Calculated properties

When the band of the Si-Cl stretch of Cl bonded to Si (mixed with the Si-Si stretch of Si bonded to three Cl and Si; one mode per cell) at the reacting site after the step Si-H* + SiCl4 → Si-SiCl3* + HCl on Si(100)-(2×1)-H phase with all dimers doubly occupied as H–Si–Si–H (1.2 nm² cell) is calculated with GGA-PBEsol (remark: the product may have lower forms), the mean length of the stretching bonds is 2.058 Å.

We ran GGA-PBEsol on the band of the O-H stretch of OH bonded to Si (one mode per cell) at the reacting site after the step O-H* + MoOCl4 → O-MoOCl3* + HCl on α-cristobalite SiO$_2$(101) surface with 4.9 single silanol groups per nm² (1.6 nm² cell) (remark: the product may have lower forms) and found that its mean length of the stretching bonds is 0.973 Å.